First-principles data

IrSi (Pnma, orthorhombic), Zr on the Ir site (ZrIr) by r²SCAN (remark: not checked against measurements; may not be converged with the cell's size) → defect formation energy of dissolved Zr, chemical potentials fixed by bulk Zr and bulk Ir 0.54 eV
amorphous Ta3N5, one triplet O2 molecule, at one cell's lowest site, centred 2.32 Å from the nearest atom of the undisturbed glass, closest contact O to Ta 2.23 Å by r2SCAN+rVV10 (remark: not checked against measurements; a learned potential made the glass; bonds of the glass change; the search can miss sites where the gas takes an electron or reacts; for the intact gas, which may also react with the glass; the gas is partly an ion, which semilocal DFT favours; some of the gas's spin passes to the glass) → insertion energy (from the gas phase, negative when bound) -0.04 eV, zero-point energy correction to the solution energy 0.06 eV
Ni2Si (Pnma, orthorhombic), Mo on the Ni site (MoNi), lowest-energy inequivalent site, rich limits bounded by the elemental phases or spontaneous vacancy formation, competing compounds not considered by r²SCAN (remark: not checked against measurements) → defect formation energy of dissolved Mo, Ni-rich chemical potentials, bulk Mo reference 1.01 eV, defect formation energy of dissolved Mo, Si-rich chemical potentials, bulk Mo reference 0.22 eV
excess Bi atom in non-crystalline Ta75Si25, relaxed from the largest voids, site-averaged by r²SCAN (remark: not checked against measurements; a learned potential made the glass) → heat of solution relative to bulk Bi 2.91 eV
interstitial Ga atom in densified a-SiO2, q = +2 e, Fermi level in mid-gap, arithmetic mean over the global-minimum sites of the cells by HSE06 on r2SCAN geometries (remark: not checked against measurements; the glass is a bond-switching model) → solution energy (atomic Ga reference) 0.60 eV
ZrSi2 (Cmcm, orthorhombic), Cr on the Zr site (CrZr), chemical potentials bounded by the elemental phases or spontaneous vacancy formation, competing compounds not considered by r²SCAN (remark: not checked against measurements; may not be converged with the cell's size) → defect formation energy of dissolved Cr, Zr-rich chemical potentials, bulk Cr reference 2.50 eV, defect formation energy of dissolved Cr, Si-rich chemical potentials, bulk Cr reference 0.91 eV
TiSi (Pnma, orthorhombic), S interstitial (S_i), energetically preferred site, S with 4 Ti and 4 Si neighbors, referenced to S2 gas by RPBE on rescaled r2SCAN geometries (remark: not checked against measurements) → E_sol (no ZPE) 2.44 eV, solution energy including r2SCAN zero-point energy 2.49 eV
excess In atom in non-crystalline TiO2, q = +3 e, Fermi level in mid-gap, arithmetic mean over the global-minimum sites of the cells by r2SCAN+rVV10 on r2SCAN geometries (remark: not checked against measurements; a learned potential made the glass) → heat of solution relative to bulk In -3.47 eV, solution energy (atomic In reference) -6.12 eV
AlIr (Pm-3m, cubic), Fe on the Ir site (FeIr) by r²SCAN (remark: not checked against measurements; the ideal crystal is unstable in this method; may not be converged with the cell's size) → defect formation energy of dissolved Fe, chemical potentials fixed by bulk Fe and bulk Ir 0.99 eV
interstitial tin impurity in amorphous hydrogenated silicon-rich nitride (SiN:H, 13% H), q = +2 e, Fermi level in mid-gap, arithmetic mean over the global-minimum sites of the cells by r²SCAN (remark: not checked against measurements; the glass is a bond-switching model) → heat of solution relative to bulk Sn 3.16 eV, solution energy (atomic Sn reference) 0.03 eV
ZrB2 (P6/mmm, hexagonal), Zn on the Zr site (ZnZr), chemical potentials bounded by the elemental phases or spontaneous vacancy formation, competing compounds not considered by RPBE on r2SCAN geometries (remark: not checked against measurements; may not be converged with the cell's size) → defect formation energy of dissolved Zn, Zr-rich chemical potentials, bulk Zn reference 4.47 eV, defect formation energy of dissolved Zn, B-rich chemical potentials, bulk Zn reference 1.48 eV
Ta4N5 (I4/m, tetragonal), Na on the Ta site (NaTa) by optB86b-vdW on r2SCAN geometries (remark: not checked against measurements) → defect formation energy of dissolved Na, chemical potentials fixed by bulk Na and bulk Ta 2.01 eV